Relaxed structures from a DFT study of a recoiling Se atom in WSe2; 2H polytype, bonded to 3 W, 150-atom cell at 0 K, at r2SCAN+rVV10's lattice, 65° from pointing at a bonded neighbour, on a line that passes 1.5 Å from the W atom 3.9 Å ahead

They can include metastable forms, forms that only their symmetry keeps from distorting, and reference structures, such as a clean host or a free molecule. Many lattices were held, and may come from another functional. Learned potentials proposed many of the starting structures, and made any amorphous part.

A supercell after a recoil (100 Se and 50 W atoms), relaxed in r2SCAN:
150
Lattice="6.6108 5.7251 -13.1797 1.6527 8.5876 13.1797 16.5269 0 0" pbc="T T T"
Se 8.303 6.713 -11.6
Se 11.611 6.708 -11.583
Se 21.529 6.709 -11.59
Se 18.223 6.737 -11.533
Se 14.924 6.768 -11.508
W 11.603 4.762 -9.957
W 8.311 4.801 -9.94
W 14.955 4.845 -9.872
W 18.257 4.825 -9.873
W 21.548 4.821 -9.902
W 9.933 7.656 -9.926
W 19.913 7.693 -9.914
W 23.177 7.679 -9.943
W 13.188 7.543 -9.816
W 16.601 7.712 -9.844
Se 9.959 3.833 -8.275
Se 13.278 3.859 -8.254
Se 8.281 6.703 -8.275
Se 6.682 3.87 -8.244
Se 16.6 3.874 -8.209
Se 19.914 3.876 -8.212
Se 11.488 6.524 -8.235
Se 14.933 6.745 -8.179
Se 18.278 6.738 -8.217
Se 21.555 6.736 -8.248
Se 12.412 9.089 -7.947
Se 5.125 4.877 -4.946
Se 15.011 4.899 -4.932
Se 18.331 4.886 -4.941
Se 8.465 4.964 -4.897
Se 11.668 4.979 -4.889
Se 6.868 7.727 -4.898
Se 19.996 7.743 -4.917
Se 16.66 7.768 -4.883
Se 8.483 10.495 -4.891
Se 18.326 10.596 -4.862
Se 21.661 10.574 -4.912
Se 13.286 7.751 -4.842
Se 11.693 10.512 -4.84
Se 15.073 10.626 -4.698
W 3.463 3.92 -3.284
W 6.77 3.94 -3.268
W 13.363 3.939 -3.273
W 16.674 3.917 -3.287
W 5.133 6.771 -3.269
W 18.332 6.779 -3.255
W 10.067 3.959 -3.237
W 8.529 6.843 -3.189
W 11.61 6.848 -3.169
W 15.013 6.78 -3.233
W 10.071 9.514 -3.168
W 6.797 9.619 -3.241
W 13.353 9.629 -3.159
W 20.005 9.639 -3.237
W 16.717 9.628 -3.147
Se 3.442 2.017 -1.617
Se 6.757 2.04 -1.589
Se 10.083 2.035 -1.585
Se 13.383 2.018 -1.621
Se 16.671 2.003 -1.634
Se 5.109 4.869 -1.61
Se 8.404 4.903 -1.579
Se 11.728 4.897 -1.576
Se 15.025 4.854 -1.608
Se 18.332 4.855 -1.618
Se 6.784 7.708 -1.583
Se 20.005 7.714 -1.596
Se 8.436 10.59 -1.578
Se 21.664 10.596 -1.589
Se 13.35 7.695 -1.539
Se 16.687 7.688 -1.549
Se 11.676 10.593 -1.538
Se 15.035 10.601 -1.492
Se 18.384 10.605 -1.534
Se 10.057 7.728 -1.421
Se 16.572 3.854 1.546
Se 3.34 3.858 1.592
Se 13.32 3.852 1.559
Se 11.682 6.755 1.561
Se 14.982 6.754 1.567
Se 18.283 6.765 1.599
Se 9.986 9.63 1.569
Se 13.33 9.616 1.571
Se 16.636 9.616 1.606
Se 19.923 9.593 1.644
Se 8.301 12.445 1.593
Se 11.614 12.442 1.554
Se 21.543 12.449 1.632
Se 14.988 12.47 1.601
Se 18.26 12.473 1.644
Se 9.996 3.882 1.65
Se 5.049 6.698 1.672
Se 8.349 6.732 1.656
Se 6.673 9.568 1.65
Se 6.71 3.887 1.927
W 11.731 4.843 3.226
W 14.954 4.832 3.221
W 18.178 4.824 3.218
W 13.332 7.708 3.229
W 10.05 7.754 3.23
W 11.653 10.551 3.228
W 6.704 7.676 3.339
W 16.614 7.7 3.256
W 19.926 7.685 3.309
W 8.343 10.556 3.271
W 14.966 10.556 3.257
W 18.264 10.557 3.299
W 21.559 10.554 3.309
W 4.852 4.809 3.362
W 8.516 4.925 3.421
Se 3.119 3.845 4.941
Se 13.35 3.887 4.914
Se 16.551 3.864 4.899
Se 14.961 6.738 4.902
Se 18.233 6.724 4.924
Se 11.704 6.767 4.894
Se 10.03 9.634 4.919
Se 13.309 9.602 4.905
Se 16.6 9.595 4.938
Se 10.236 3.895 4.957
Se 5.033 6.716 5.002
Se 8.48 6.928 4.959
Se 6.699 9.615 4.966
Se 19.908 9.595 4.971
Se 7.656 4.419 5.83
Se 3.474 7.704 8.247
Se 16.685 7.707 8.234
Se 5.124 10.585 8.242
Se 15.007 10.616 8.234
Se 18.33 10.593 8.225
Se 6.783 7.701 8.302
Se 10.064 7.734 8.319
Se 13.362 7.729 8.271
Se 8.43 10.601 8.266
Se 11.713 10.63 8.27
W 1.817 6.757 9.905
W 5.102 6.766 9.949
W 15.038 6.772 9.914
W 3.455 9.634 9.893
W 6.766 9.643 9.93
W 16.673 9.639 9.884
W 10.077 9.664 9.947
W 13.374 9.657 9.915
W 8.425 6.821 10.036
W 11.731 6.787 9.969
Se 3.437 7.74 11.573
Se 16.69 7.736 11.558
Se 6.727 7.762 11.634
Se 10.102 7.778 11.649
Se 13.405 7.753 11.59
